At the ωB97M-V//ωB97X-D3(BJ) level, an intermediate of the gas-phase oxidative addition RuH2(PF3)3 + SiH4 → RuH3(SiH3)(PF3)3 (singlet, with both the old and the new bonds) (remark: not checked against measurements) shows an enthalpy at 298 K relative to the separated reactants of -124.2 kJ/mol.

At the r2SCAN-D4//ωB97X-D3(BJ) level, the product complex of the gas-phase ligand exchange MoO2F2 + SiH(CH3)3 → MoH(O)2F + SiF(CH3)3 (singlet) (remark: not checked against measurements) shows an enthalpy at 298 K relative to the separated reactants of -55.7 kJ/mol.

At the PBE0-D3(BJ)//ωB97X-D3(BJ) level, the reactant complex (RC) for the abstraction W(CH3)6(g) + O(g) → W(CH2)(CH3)5(g) + OH(g) (multiplicity = 3) (remark: not checked against measurements) shows an enthalpy at 298 K relative to the separated reactants of -4.9 kJ/mol.

According to PW6B95-D3(BJ)//ωB97X-D3(BJ), the initial complex formed between Nb(CH3O)5 and HCl in the gas phase before protolytic cleavage to Nb(CH3O)4Cl and CH3OH (S = 0) (remark: not checked against measurements) has an enthalpy at 298 K relative to the separated reactants of -28.4 kJ/mol.

At the PBE0-D3(BJ)//ωB97X-D3(BJ) level, the reactant complex of the gas-phase insertion WH2Cp2 + GeH2 → WH(GeH3)Cp2 (S = 0) (remark: not checked against measurements) shows an enthalpy at 298 K relative to the separated reactants of -103.6 kJ/mol.

According to PW6B95-D3(BJ)//ωB97X-D3(BJ), the reactant complex of the gas-phase abstraction Ru(cymene)(tmm) + CH3 → Ru(cyclo[C(CH(CH2)(CH3))CHCHC(CH3)CHCH])(tmm) + CH4 (doublet; cymene: p-cymene, tmm: trimethylenemethane) (remark: not checked against measurements) has an enthalpy at 298 K relative to the separated reactants of -4.3 kJ/mol.

At the ωB97M-V//ωB97X-D3(BJ) level, the product complex for the gas-phase abstraction reaction VOCl3 + CH3 → VOCl2 + CH3Cl (doublet state) (remark: not checked against measurements) shows an enthalpy at 298 K relative to the separated reactants of -150.5 kJ/mol.

According to ωB97M-V//ωB97X-D3(BJ), an intermediate of the gas-phase reaction Hf(CH3O)(MeCp)2(CH3) + HOSiH2OSiH2OH → Hf(OSiH2OSiH2OH)(CH3O)(MeCp)2 + CH4 (singlet, whose only reacting bonds are the old H-O and the new H-C, off the path; path: direct proton transfer from the second OH; second reactant: a molecular model of a pair of neighbouring silanols; surface modeled: silica) (remark: not checked against measurements) has an enthalpy at 298 K relative to the separated reactants of -222.0 kJ/mol.

According to r2SCAN-D4//ωB97X-D3(BJ), the product complex of the gas-phase oxygen transfer Rh(acac)(cod) + N2O → RhO(acac)(cod) + N2 (singlet; acac: acetylacetonate, cod: 1,5-cyclooctadiene) (remark: not checked against measurements; spin-contaminated) has an enthalpy at 298 K relative to the separated reactants of 43.5 kJ/mol.

At the r2SCAN-D4//ωB97X-D3(BJ) level, the product complex of the gas-phase protolysis Al(N(CH3)2)3 + N2H4 → Al(N(CH3)2)2(NH2NH) + HN(CH3)2 (singlet) (remark: not checked against measurements) shows an enthalpy at 298 K relative to the separated reactants of -116.1 kJ/mol.

At the PBE0-D3(BJ)//ωB97X-D3(BJ) level, an intermediate of the gas-phase ligand exchange W((CH3)3CN)2(N(CH3)2)2 + AlH3 → WH((CH3)3CN)2(N(CH3)2) + AlH2(N(CH3)2) (singlet, with both the old and the new bonds) (remark: not checked against measurements) shows an enthalpy at 298 K relative to the separated reactants of -137.5 kJ/mol.

At the ωB97M-V//ωB97X-D3(BJ) level, an intermediate of the gas-phase ligand exchange Cu(dmap)2 + SiH3N(CH3)2 → Cu(N(CH3)2)(dmap) + SiH3OCH(CH2N(CH3)2)(CH3) (doublet, with both the old and the new bonds; dmap: 1-dimethylamino-2-propoxide) (remark: not checked against measurements) shows an enthalpy at 298 K relative to the separated reactants of -42.3 kJ/mol.

At the PW6B95-D3(BJ)//ωB97X-D3(BJ) level, the reactant complex of the gas-phase abstraction Ti(CH3)2Cp2 + OH → Ti(CH2)(CH3)Cp2 + H2O (doublet state) (remark: not checked against measurements) shows an enthalpy at 298 K relative to the separated reactants of -11.0 kJ/mol.

At the PBE0-D3(BJ)//ωB97X-D3(BJ) level, the product complex of the gas-phase ligand exchange Ir(acac)(cod) + AlI3 → Ir(cod)I + Al(acac)I2 (singlet; acac: acetylacetonate, cod: 1,5-cyclooctadiene) (remark: not checked against measurements) shows an enthalpy at 298 K relative to the separated reactants of -247.6 kJ/mol.

According to PBE0-D3(BJ)//ωB97X-D3(BJ), the pre-reaction complex of the gas-phase ligand exchange Co(CH2CHCH2)(CO)3 + AlI3 → CoI(CO)3 + Al(CH2CHCH2)I2 (S = 0) (remark: not checked against measurements) has an enthalpy at 298 K relative to the separated reactants of -61.7 kJ/mol.

At the PBE0-D3(BJ)//ωB97X-D3(BJ) level, the product complex of the gas-phase ligand exchange MoF5 + Al(N(CH3)2)3 → Mo(N(CH3)2)F4 + Al(N(CH3)2)2F (doublet) (remark: not checked against measurements) shows an enthalpy at 298 K relative to the separated reactants of -323.0 kJ/mol.

At the PBE0-D3(BJ)//ωB97X-D3(BJ) level, the pre-reaction complex of the gas-phase abstraction Al(N(CH3)2)3 + O → Al(CH3NCH2)(N(CH3)2)2 + OH (multiplicity = 3) (remark: not checked against measurements) shows an enthalpy at 298 K relative to the separated reactants of -233.2 kJ/mol.

According to PBE0-D3(BJ)//ωB97X-D3(BJ), an intermediate of the gas-phase oxidative addition Ir(hfac)(CO) + CH4 → IrH(hfac)(CH3)(CO) (singlet, with both the old and the new bonds; hfac: hexafluoroacetylacetonate) (remark: not checked against measurements) has an enthalpy at 298 K relative to the separated reactants of -97.2 kJ/mol.

According to r2SCAN-D4//ωB97X-D3(BJ), the product complex of the gas-phase abstraction Ni(Me-amd)2 + OH → Ni(CH3NC(CH3)NCH2)(Me-amd) + H2O (doublet; Me-amd: N,N'-dimethylacetamidinate) (remark: not checked against measurements) has an enthalpy at 298 K relative to the separated reactants of -177.1 kJ/mol.

According to PBE0-D3(BJ)//ωB97X-D3(BJ), an intermediate species in the vapor-phase reaction between IrCl(CO)3 and SiH2Cl2 that yields Ir(SiHCl2)(CO)3 and HCl (singlet state, reacting bonds present: old Ir–Cl and new Ir–Si only) (remark: not checked against measurements) has an enthalpy at 298 K relative to the separated reactants of -74.1 kJ/mol.

According to ωB97M-V//ωB97X-D3(BJ), the product complex of the gas-phase protolysis MnCp2 + HCl → MnCpCl + CpH (sextet) (remark: not checked against measurements; a ground state's spin is unsure) has an enthalpy at 298 K relative to the separated reactants of -86.7 kJ/mol.

According to r2SCAN-D4//ωB97X-D3(BJ), the pre-reaction complex of the gas-phase ligand exchange SnCl2 + SiH2I2 → SnClI + SiH2ClI (S = 0) (remark: not checked against measurements) has an enthalpy at 298 K relative to the separated reactants of -31.0 kJ/mol.

According to PBE0-D3(BJ)//ωB97X-D3(BJ), an intermediate in the gas-phase exchange of ligands between RuOF4 and Al(CH3)2Cl to give RuOClF3 and Al(CH3)2F (on the singlet surface, new bonds made with the old ones still present) (remark: not checked against measurements) has an enthalpy at 298 K relative to the separated reactants of -110.6 kJ/mol.

According to r2SCAN-D4//ωB97X-D3(BJ), the product complex of the gas-phase ligand exchange Pt(acac)2 + AlI3 → Pt(acac)I + Al(acac)I2 (singlet; acac: acetylacetonate) (remark: not checked against measurements) has an enthalpy at 298 K relative to the separated reactants of -202.5 kJ/mol.

According to ωB97M-V//ωB97X-D3(BJ), the product complex of the gas-phase oxygen transfer Ir(CH2CHCH2)(CO)2 + N2O → IrO(CH2CHCH2)(CO)2 + N2 (S = 0) (remark: not checked against measurements; spin-contaminated) has an enthalpy at 298 K relative to the separated reactants of 54.9 kJ/mol.

At the r2SCAN-D4//ωB97X-D3(BJ) level, an intermediate of the gas-phase oxidative addition PtCl2(CO) + GeH4 → PtH(GeH3)Cl2(CO) (singlet, with both the old and the new bonds) (remark: not checked against measurements) shows an enthalpy at 298 K relative to the separated reactants of -84.0 kJ/mol.

According to PW6B95-D3(BJ)//ωB97X-D3(BJ), the post-reaction complex of the ligand exchange Ti(CH3)Cl3 + Al(C2H5)3 → Ti(C2H5)(CH3)Cl2 + Al(C2H5)2Cl in the gas phase (S = 0) (remark: not checked against measurements) has an enthalpy at 298 K relative to the separated reactants of -97.5 kJ/mol.

At the r2SCAN-D4//ωB97X-D3(BJ) level, the pre-reaction complex of the gas-phase ligand exchange AlH(CH3)2 + SiH(CH3)3 → AlH2(CH3) + Si(CH3)4 (S = 0) (remark: not checked against measurements) shows an enthalpy at 298 K relative to the separated reactants of -37.0 kJ/mol.

At the ωB97M-V//ωB97X-D3(BJ) level, the gas-phase complex formed between HfF4 and CH3CH(CH3)OH before protolysis releases HF and leaves Hf(CH3CH(CH3)O)F3 (S = 0) (remark: not checked against measurements) shows an enthalpy at 298 K relative to the separated reactants of -96.3 kJ/mol.

According to PBE0-D3(BJ)//ωB97X-D3(BJ), an intermediate of the gas-phase ligand exchange Ni(CH2CHCH2)Cp + Al(N(CH3)2)3 → Ni(N(CH3)2)Cp + Al(CH2CHCH2)(N(CH3)2)2 (on the singlet surface, new bonds made with the old ones still present) (remark: not checked against measurements) has an enthalpy at 298 K relative to the separated reactants of -61.3 kJ/mol.

According to r2SCAN-D4//ωB97X-D3(BJ) (ωB97X-V for some structures), the product complex for the gas-phase abstraction reaction ReF6 + CH3 → ReF5 + CH3F (multiplicity = 3) (remark: not checked against measurements; strong spin-orbit coupling is left out) has an enthalpy at 298 K relative to the separated reactants of -104.6 kJ/mol.

According to ωB97M-V//ωB97X-D3(BJ), the pre-reaction complex of the gas-phase oxidative addition RuCl2(CO)2 + SiH2Cl2 → RuH(SiHCl2)Cl2(CO)2 (S = 0) (remark: not checked against measurements) has an enthalpy at 298 K relative to the separated reactants of -67.2 kJ/mol.